Computed values

GGA-PBE run on Se in C2/m, #12 finished: net magnetic moment μ = 0.0 μ_B/atom
HSE run on Li2Ga2O(BO3)2 in C2, #5 finished: net magnetic moment μ = 0.0 μ_B/atom
r²SCAN run on orthorhombic BaI2 in Pnma, #62 finished: net magnetic moment μ = 0.0 μ_B/atom
HSE run on Na2ThF6 in P-62m, #189 finished: net magnetic moment μ = 0.0 μ_B/atom
r2SCAN+D4 run on C2H2NI in C2/m, #12 finished: net magnetic moment μ = 0.0 μ_B/atom
r²SCAN run on ordered W0.5Mo0.5O3 in P3, #143 finished: net magnetic moment μ = 0.0 μ_B/atom
r²SCAN run on calcite LuBO3 in R-3c finished: net magnetic moment μ = 0.0 μ_B/atom
r²SCAN run on ZrNi2Si3 in I4/mmm, #139 finished: net magnetic moment μ = 0.0 μ_B/atom
r²SCAN run on CrTiO4 in Cmmm, #65 finished: net magnetic moment μ = 0.3 μ_B/atom
HSE run on MgPtBr4 in P-42c, #112 finished: net magnetic moment μ = 0.0 μ_B/atom
rev-vdW-DF2 run on As2Te3 in Pmn2_1, #31 finished: net magnetic moment μ = 0.0 μ_B/atom
r2SCAN+rVV10 run on CsMoCl3 in P-6m2, #187 finished: net magnetic moment μ = 0.0 μ_B/atom
HSE run on double perovskite La2NiRuO6 finished: net magnetic moment μ = 0.4 μ_B/atom
r²SCAN run on Ba2CuO4 in I4/mmm, #139 finished: net magnetic moment μ = 0.0 μ_B/atom
r2SCAN0 run on SiO2 in I-42d, #122 finished: net magnetic moment μ = 0.0 μ_B/atom
r²SCAN run on Nb4MoFeB2 in I4/mcm, #140 finished: net magnetic moment μ = 0.0 μ_B/atom
r2SCAN0 run on LiCl in P6_3/mmc, #194 finished: net magnetic moment μ = 0.0 μ_B/atom
GGA-PBE run on La3Al in Pnma, #62 finished: net magnetic moment μ = 0.0 μ_B/atom
r²SCAN run on ReP3 in Pnma finished: net magnetic moment μ = 0.0 μ_B/atom
r²SCAN run on Au3Tl2In in P6_3/mmc, #194 finished: net magnetic moment μ = 0.0 μ_B/atom
r²SCAN run on Na3NbO4 in Fmm2, #42 finished: net magnetic moment μ = 0.0 μ_B/atom
r²SCAN run on Rb2Al2H3 in Pmma, #51 finished: net magnetic moment μ = 0.0 μ_B/atom
r2SCAN+rVV10 run on Cu2WS7 in P2_1, #4 finished: net magnetic moment μ = 0.0 μ_B/atom
r²SCAN run on LiLaPtAs2 in P4/nmm finished: net magnetic moment μ = 0.0 μ_B/atom
HSE run on Ac2MgSiO6 in Fm-3m, #225 finished: net magnetic moment μ = 0.0 μ_B/atom
r²SCAN run on Ca3La2Fe3O12 in P-1, #2 finished: net magnetic moment μ = 0.0 μ_B/atom
r²SCAN run on Tl2NbVO6 in Imm2, #44 finished: net magnetic moment μ = 0.0 μ_B/atom
r²SCAN run on CsCuH4 in I4/mcm, #140 finished: net magnetic moment μ = 0.0 μ_B/atom
r²SCAN run on KInI4 in I4_1/amd, #141 finished: net magnetic moment μ = 0.0 μ_B/atom
r²SCAN run on Ti3Pt3Sn2Ge in P3m1, #156 finished: net magnetic moment μ = 0.0 μ_B/atom
r²SCAN run on Suzuki phase Li6MgF8 finished: net magnetic moment μ = 0.0 μ_B/atom
r²SCAN run on Li2Au2In in P4_12_12, #92 finished: net magnetic moment μ = 0.0 μ_B/atom